{"formula": "Y3AlN4", "sg": "R-3m", "xc": "DFT (r2SCAN)", "elastic stiffness constant C33 [GPa]": 377.7, "elastic stiffness constant C44 [GPa]": 111.4, "Poisson's ratio νH in the Hill approximation": 0.278, "longitudinal sound speed in the polycrystalline material [km s⁻¹]": 7.435, "polycrystalline shear wave velocity [km s⁻¹]": 4.120, "Debye temperature ΘD from the average sound velocity [K]": 580.4}
{"formula": "Cd2ZnTe3", "sg": "I-4m2", "xc": "DFT (r2SCAN)", "elastic stiffness constant C33 [GPa]": 58.72, "elastic stiffness constant C44 [GPa]": 22.93, "Poisson's ratio νH in the Hill approximation": 0.325, "longitudinal sound speed in the polycrystalline material [km s⁻¹]": 3.406, "polycrystalline shear wave velocity [km s⁻¹]": 1.734, "Debye temperature ΘD from the average sound velocity [K]": 180.9}
{"formula": "BaCl2", "sg": "P-62m", "xc": "DFT (PBE)", "elastic stiffness constant C33 [GPa]": 48.40, "elastic stiffness constant C44 [GPa]": 15.19}
{"formula": "Bi2SeTe2", "sg": "R3m", "xc": "PBE+D3(BJ)", "elastic stiffness constant C33 [GPa]": 50.47, "elastic stiffness constant C44 [GPa]": 34.52, "Poisson's ratio νH in the Hill approximation": 0.249}